Simulation summary

BaZrPd2Sb2 (No. 164), -3% isotropic strain within the (0001) plane | r2SCAN meta-GGA | a-axis lattice constant 4.444 Å | unit cell dimension c 8.497 Å | volumetric mass density 7.827 g/cm3 | average distance from each atom to its closest neighbor 2.820 Å | minimum first-shell distance around Sb 2.647 Å | longest Sb–X distance (X = first-shell neighbor) 3.482 Å
ZrTi2MoZn2 (No. 65), uniaxial [001] strain of +3% | MN15-L | DOS near EF (about ±0.2 eV) 0.836 states/eV per atom